crystal & space group & case & functional & result \\
\hline
tetragonal Ru$_2$TaTi & P4/mmm & +2% biaxial strain in the (110) plane & PET-MAD-S 1.6 (machine-learned potential) & energy relative to the unstrained cell 9.874 meV/atom; mean in-plane stress, positive in tension 4.949 GPa \\
CuAu-ordered Al$_{0.5}$In$_{0.5}$As & P$\bar{4}$m2 & - & GGA-PBE & volume 26.6 Å³ per atom \\
TiMoSi4 & F222 & - & r2SCAN meta-GGA & density of states within about 0.2 eV of the Fermi level 0.315 states/eV per atom \\
tetragonal Sn$_2$PbSrO$_6$ & I$\bar{4}$2m & - & SCAN & calculated band gap 1.81 eV \\
CuAu-ordered GaAlAs2 & P-4m2 & - & PBE0 & calculated smallest direct gap 2.599 eV \\
monoclinic CuAg$_2$Co$_9$ & Pm & +1.5% shear strain between [100] and [010] & GGA-PBEsol & density of states within about 0.4 eV of the Fermi level 0.965 states/eV per atom; spin polarisation near the Fermi level -60.99 %; largest spin moment on one atom 1.681 μB; energy relative to the unstrained cell 0.621 meV/atom; shear stress 1.131 GPa \\
trigonal NbSi$_2$C$_3$ & P3m1 & -3.6% biaxial strain in the (11-20) plane, other dimensions held & r2SCAN meta-GGA & density of states within about 0.4 eV of the Fermi level 0.263 states/eV per atom; energy relative to the unstrained cell 52.35 meV/atom; mean in-plane stress, positive in tension -21.27 GPa \\
tetragonal ordered K$_{0.6}$Na$_{0.4}$Br & I4/mmm & - & GGA-PBEsol & lowest optical phonon at the zone centre (negative if imaginary) 21.38 cm⁻¹ \\